Computed values

- lithium tetrafluoroborate in No. 63: r2SCAN+rVV10 net magnetic moment 0.00 μB per atom
- RbSrBi in No. 62: Boltzmann equation in r2SCAN+rVV10 mean lattice thermal conductivity in r2SCAN with dispersion forces at 300 K 0.97 W/(m K)
- CsPd5BiS2 in I4mm: r2SCAN+rVV10 formation energy -0.46 eV per atom
- kesterite Ag2ZnGeS4 in I-4: HSE06 with spin-orbit coupling theoretical band gap 2.15 eV [experiment: Ag2ZnGeS4 (phase not stated): band gap 2.5 eV (powder)]